Simulation summary

ωB97M-V/C-PCM//B3LYP-D4 run on aqueous reaction with reactants Si(CH3)3(NHSiF3) and HF and products Si(CH3)3(NH2) and SiF4, undissociated solutes at 1 mol L⁻¹ in pure water, no explicit solvent molecules (remark: checked against only a few measurements) finished: Δ_rG(25 °C) = -35.3 kJ/mol
RPBE//rev-vdW-DF2 run on reaction SiCH3* → CH3* + Si* on Si-terminated NbSi2(10-12) precovered with 9.8 C per nm², surface cell area 1.53 nm² (remark: the surface itself rearranges; the layer rearranges into a lower form than its reference; the layer has a lower arrangement that the search missed; counts from the reactant's rearranged layer; the top may be too high, as its layer is in a higher form than the reactant's; the search may have missed a lower arrangement of the layer; may include a further rebuilding of the surface; the layer is metastable) finished: activation energy from the adsorbed reactant = 1.76 eV
ωB97M-V//r2SCAN+rVV10 with a CCSD(T) cluster correction run on hydroxylated α-cristobalite SiO2(101) with 4.9 single silanols per nm², reaction O-SiH2(NHtBu)* + OH → O-SiH2(OH)* + NHtBu (ligand's substitution by a radical; following O-H* + SiH2(NHtBu)2 → O-SiH2(NHtBu)* + tBuNH2; the grafted Si is bonded to one O of the surface), 1.63 nm² surface cell (remark: not checked against measurements; no saddle was found) finished: overall activation energy, largest rise from any state to a later one, with desorption included = 0.85 eV
HISS run on nitrogen on the oxygen site near the interface of a-Al2O3 on a-In3GaZn2O8, 0.1 angstroms inside the In3GaZn2O8 (amorphous) from interface 1 (remark: one site in one model; shallow levels aren't counted; includes a wider rearrangement of the stack; a more oxidized form may be more stable; its depth differs with its charge) finished: stable charge state at the a-In3GaZn2O8 VBM = 5 e, stable charge state at the CBM of amorphous In3GaZn2O8 = -1 e
HSE06 run on cubic ordered Mg0.75Cd0.25Te (P-43m), substitutional Sc impurity at the Mg site, ordered phase of the alloy finished: nearest-neighbor Sc-Te distance (charge state +1) = 2.80 angstrom, off-center displacement of Sc (charge state +1) = 0.01 angstrom
r2SCAN + one-dimensional multiphonon theory with HSE06 coupling run on cubic C (Fd-3m), As–H complex (As_C–H_i), total magnetic moment 1 μB for q = +1 and 0 μB for q = 0, metastable configuration at q = +1 (remark: the pair isn't bound at some charges; other routes probably dominate; such values missed their lab check badly, and real capture can be far faster) finished: direct MPE hole capture cross section at 300 K (initial charge 0) = 1.8e-22 cm²
PBE0-D3(BJ)//ωB97X-D3(BJ) run on gas-phase dissociation Hf(OMe)4(PMe3) → Hf(OMe)3(PMe3) + OCH3 (remark: not checked against measurements) finished: ΔE_diss(0 K) = 4.77 eV
r2SCAN with HSE06 band edges run on zinc-blende GaP (F-43m), Br on P's site finished: highest thermodynamically stable charge state = 2 e, lowest stable defect charge state = 0.00 e
HSE06 run on lanthanum on the aluminum site near the interface of a-Al2O3 on a-InGa3Zn2O8, 0.4 Å into the amorphous InGa3Zn2O8 from interface 1, at a site bonded to 5 O, Fermi level at the VBM of amorphous InGa3Zn2O8, against double hcp La and fcc Al (remark: one site in one model; a hybrid's energy for a metal is a doubtful reference; not checked against measurements) finished: E_f (q = +1) = 0.60 eV
r²SCAN run on SH-treated Ga dangling bond (N3 back-bonded) near the Si3N4/GaN interface on the polar faces, 0.6 Å inside GaN from interface 1, Si3N4/GaN on the (0001) Ga face (remark: one site in one model; this method missed its lab check) finished: equilibrium S-H bond length, charge state 0 = 1.341 angstrom, ω_e of the S-H stretch, charge state 0 = 2601 1/cm, anharmonic S-H stretch LVM frequency, charge state 0 = 2460 1/cm, harmonic vibrational frequency of the S-D stretch, charge 0 = 1868 1/cm, anharmonic S-D stretching frequency, charge state 0 = 1796 1/cm
transition-state theory on RPBE//r2SCAN+rVV10 run on Ge(111) with a single hydrogen atom chemisorbed on each first-layer germanium atom, etch step (*Ge)GeHCl2 → *GeCl + GeHCl(g) (GeHCl leaving), 1.25 nm² surface cell (remark: r2SCAN+rVV10 missed its lab check on barriers; a lower path may exist; the products lie above the transition state; the saddle may be that of another motion; this method's largest rise lies between other states) finished: log10 of the barrier-crossing rate constant in s⁻¹ at 25 °C = -2.7, log10 of the barrier-crossing rate constant in s⁻¹ at 250 °C = 4.4, log10 of the barrier-crossing rate constant in s⁻¹ at 600 °C = 8.2
DD-PBE0 on HSE06 geometries run on wurtzite ZnO (P63mc), Li on Zn's site next to a vacancy of Zn, charge -1, spin 1, about C1 symmetry, nucleus: Zn with 4 O at 1.90 to 2.02 Å, 3.92 Å from the atom with the most spin finished: eQV_zz/h (⁶⁷Zn) = 21.1 MHz, spin-up minus spin-down electron count in the atom's Voronoi cell = 0.006 electrons
rev-vdW-DF2//r2SCAN+rVV10 run on fluorinated alpha-Al2O3(0001), 15.3 F/nm², reaction Al* + 3 F* + 3 Hdmae(g) → Al vacancy + Al(dmae)3(g) + 3 HF(g) (dmae = 2-dimethylaminoethoxide) at a top Al atom (originally bonded to 3 O and 3 F), 1.37 nm² surface cell (remark: r2SCAN+rVV10 missed its lab check on which materials etch) finished: overall reaction energy, normalized per atom removed = 3.92 eV
optB88-vdW//rev-vdW-DF2 run on splitting of chemisorbed CH2NH2 into adsorbed CH2NH and a hydrogen adatom on Si-terminated Mo5Si3(110) (remark: the same calculation in rev-vdW-DF2 missed its lab check) finished: activation energy from the adsorbed reactant = 1.06 eV
ωB97M-V/SMD//B3LYP-D4 run on the aqueous cleavage of the Ge-H bond of Ge(GeH3)3-H (a cluster model of germanium) by HF with H3O⁺, 3 further explicit waters, etchant at 1 mol/L, its parts already together, direct path with no adduct (remark: this method missed its lab check; the change with temperature is unreliable; ωB97M-V's barriers for Ge and SiGe are far above those from measured etch rates) finished: Gibbs free energy barrier at 80 °C (largest rise from the reactants or any preceding minimum) = 139.4 kJ/mol, log10 of the Eyring rate constant per bond (s⁻¹) at 80 °C and 1 M preassociated etchant = -7.7
rev-vdW-DF2 run on Pt(C2H5)F5* dissociation to Pt(C2H4)F5* + H* at the (111) surface of platinum (remark: this method puts whole depositions too far uphill) finished: Δ_rE for separately adsorbed species = 0.30 eV
PBEsol run on NH2/NH-terminated β-Si3N4(0001) (6.0 NH2 nm⁻², 6.0 NH nm⁻²), band of the antisymmetric Si-N stretch of NH2 bonded to two Si (one mode per cell) at the reacting site after the step N-H* + MoF6 → N-MoF5* + HF, cell area 1.5 nm² (remark: not checked against measurements; other bonds also changed, which the equation doesn't show; the product may have lower forms; less sure, as it couples to atoms that were held; rough, from few k-points) finished: IR band intensity per simulation cell (sum over both field directions parallel to the surface) = 200 km/mol
rev-vdW-DF2 run on unmodified RuAl (110) surface, ordered monolayer of the alkyne C14H26 (R-C≡CH → RCC* + ½ H2, R = dodecyl), Γ = 3.19 molecules nm⁻², 2/cell (remark: this kind of calculation missed its lab check; r2SCAN+rVV10's magnetism here may be an artefact) finished: film thickness from the topmost atom of the uncoated substrate to the topmost atom of the monolayer, ignoring hydrogen = 10.3 angstrom
r2SCAN+rVV10 run on cluster of 5 magnesium atoms on the bare (001) face of C54 TiSi2, most stable cluster geometry obtained, surface reaction not included (remark: this method missed its lab check; rests on an intact structure that is metastable against reacting with the surface; the thin slab distorts; the surface is metastable, as it has a lower form) finished: binding energy per atom relative to isolated adatoms (positive = bound) = 0.47 eV, E_detach (one atom to an isolated adatom) = 0.59 eV, energy per metal atom referenced to the bulk phase of the metal = 0.10 eV, energy released per atom on forming the adsorbed cluster from free gas-phase atoms (positive if exothermic) = 1.71 eV, splitting energy into 3-atom + 2-atom adsorbed clusters = 0.74 eV
binary-encounter-Bethe (BEB) theory on G0W0 levels//ωB97X-D3(BJ) run on gaseous Ru(allyl)I, name: (allyl)iodoruthenium (remark: not checked against measurements) finished: total electron-impact ionization cross section at the peak = 20.2 Å², electron energy E_max at peak ionization cross section = 65 eV
harmonic transition-state theory on r2SCAN+rVV10//rev-vdW-DF2 run on CH2CHCH(CH2)O* dissociation to CH2CCH(CH2)O* + H* at the (100) surface of iridium (remark: the same calculation in rev-vdW-DF2 missed its lab check on barriers) finished: decadic logarithm of the forward rate coefficient in s⁻¹ at 200 °C = 9.2, decadic logarithm of the forward rate coefficient in s⁻¹ at 300 °C = 9.9, decadic logarithm of the forward rate coefficient in s⁻¹ at 400 °C = 10.4, common logarithm of the rate constant of the back reaction in s⁻¹ per site, at 300 °C and unit coverages = 7.2
r2SCAN ΔSCF on r2SCAN+rVV10 geometries run on HfO2(001) (monoclinic, hydroxylated, bridging OH at 7.6 nm⁻²), N atom (in C11H24N3Zr; bonded to 2 C and Zr) of reacted ZrCp(NMe2)3 (turned into C11H24N3Zr (with H from the slab, on Hf and O)), at a coverage of 0.95/nm² (remark: its lab check passed, but had no case like this; other products may be lower) finished: E_B(N 1s) (adsorbate-free surface E_vac = 0, calibrated to one experimental line) = 402.58 eV
r²SCAN run on hexagonal VN (P-6m2), Ga diffusing by the vacancy mechanism, V-site substitutional–vacancy pair, vacancy also on the V site (remark: this method missed its lab check; a structure wasn't relaxed in its final electronic state) finished: diffusion activation energy at constant vacancy concentration = 1.92 eV
B3LYP-D4/C-PCM with no outer waters run on aqueous [VO(C2O4)(H2O)3], distorted octahedral, doublet, ligand bound by 2 carboxyl O; ligand, in any protonation state: oxalate finished: shortest V–O bond distance to the ligand's carboxyl O = 1.970 angstrom, largest distance from V to a coordinated carboxyl O atom = 1.976 angstrom, V–O(oxo) bond distance = 1.587 angstrom, shortest V–O_w bond distance = 2.078 angstrom, longest V–water bond distance = 2.298 angstrom